{"formula": "RbNa2Zn3As3", "sg": "P4/nmm", "xc": "DFT (r2SCAN)", "magnetic moment per atom [μB/atom]": 0.00}
{"formula": "lead selenide (PbSe)", "sg": "Cmcm, orthorhombic", "case": "gap: HSE06, wavelength: 589, thickness: 500", "xc": "an independent-particle absorption spectrum (r²SCAN+rVV10, shifted to HSE06's gap)", "computed energy of the absorption threshold above the fundamental gap [eV]": 0.04, "polarization anisotropy of the absorption onset [eV]": 0.50, "optical absorption coefficient α at 589 nm [per μm]": 18.96, "photovoltaic efficiency limit for an absorber thickness of 500 nm [%]": 31.6, "index of refraction at 589 nm": 4.98, "birefringence at a wavelength of 589 nm": 0.734, "measured": "PbSe (NaCl-type, Fm-3m): refractive index = 4.54 (at 6000 nm)"}